Calculated properties

| Formula | System | Theory | Remark | Result |
|---|---|---|---|---|
| monoclinic gallia | Sb replacing Ga, charge state 0, at the Ga site coordinated by 6 O at 1.94–2.07 Å | r²SCAN | such values missed their lab check, which had only other elements | initial-state Ga 2p binding-energy shift from the perfect crystal (mean over 2 atoms 3.1 Å from the defect's centre) 0.04 eV; initial-state Ga 2p binding-energy shift from the perfect crystal (mean over 2 atoms 3.2 Å from the defect's centre) 0.02 eV; initial-state Ga 2p binding-energy shift from the perfect crystal (mean over 2 atoms 3.3 Å from the defect's centre) 0.13 eV; initial-state Ga 2p binding-energy shift from the perfect crystal (one atom 3.4 Å from the defect's centre) -0.04 eV |
| reaction hfac* → CHC(CF3)O* + CF3CO* on Rh(211) | hfac: hexafluoroacetylacetonate | harmonic transition-state theory on optB88-vdW//rev-vdW-DF2 | the same calculation in rev-vdW-DF2 missed its lab check on barriers | log10 of the forward rate constant in s⁻¹ (200 °C) 5.5; log10 of the forward rate constant in s⁻¹ (300 °C) 7.0; log10 of the forward rate constant in s⁻¹ (400 °C) 8.0; log10 of the backward rate constant in s⁻¹ (300 °C, per site at unit coverages) 6.2 |